W2MoSi6 in Fmmm, -0.75% uniaxial strain along [001]
functional: MACE-MPA-0 (machine-learned potential)
E(ε) − E(0): 1.321 meV per atom
σ (uniaxial, tension positive): -4.171 GPa

HfTi7Si8 in Pm, -2.4% uniaxial strain along [100]
functional: PET-MAD-S 1.6 (machine-learned potential)
E(ε) − E(0): 7.580 meV per atom
σ (uniaxial, tension positive): -6.746 GPa